With G₀W₀@r²SCAN (with r²SCAN's spin-orbit coupling added), we obtain for tetragonal beryllium hafnium fluoride Be₂HfF₈ [P4/nnc] a theoretical least direct gap by G0W0 with spin-orbit coupling of 11.89 eV and a theoretical excess of the least direct gap over the band gap by G0W0 with spin-orbit coupling of 0.00 eV.

Calculations on tetragonal BeZnGe₂As₄ [I-4] with G₀W₀@r²SCAN (with r²SCAN's spin-orbit coupling added) yield a theoretical least direct gap by G0W0 with spin-orbit coupling of 1.60 eV and a theoretical excess of the least direct gap over the band gap by G0W0 with spin-orbit coupling of 0.24 eV.

Calculations on rutile GeO₂ [P4₂/mnm] with G₀W₀@r²SCAN (with r²SCAN's spin-orbit coupling added) yield a theoretical least direct gap by G0W0 with spin-orbit coupling of 4.40 eV and a theoretical excess of the least direct gap over the band gap by G0W0 with spin-orbit coupling of 0.00 eV.

With G₀W₀@r²SCAN (with r²SCAN's spin-orbit coupling added), we obtain for the gallium phosphide GaP a theoretical least direct gap by G0W0 with spin-orbit coupling of 2.86 eV and a theoretical excess of the least direct gap over the band gap by G0W0 with spin-orbit coupling of 0.47 eV.

Calculations on ZnGa2GeP4 [P-42m] with G₀W₀@r²SCAN (with r²SCAN's spin-orbit coupling added) yield a theoretical least direct gap by G0W0 with spin-orbit coupling of 1.54 eV and a theoretical excess of the least direct gap over the band gap by G0W0 with spin-orbit coupling of 0.35 eV.

Calculations on trigonal bismuth magnesium oxide Bi₂Mg₄O₉ [P-3c1] with G₀W₀@r²SCAN (with r²SCAN's spin-orbit coupling added) yield a theoretical least direct gap by G0W0 with spin-orbit coupling of 3.40 eV and a theoretical excess of the least direct gap over the band gap by G0W0 with spin-orbit coupling of 0.04 eV.

Calculations on rhombohedral barium titanium oxide Ba₃TiO₅ [R3c] with G₀W₀@r²SCAN (with r²SCAN's spin-orbit coupling added) yield a theoretical least direct gap by G0W0 with spin-orbit coupling of 4.98 eV and a theoretical excess of the least direct gap over the band gap by G0W0 with spin-orbit coupling of 0.00 eV.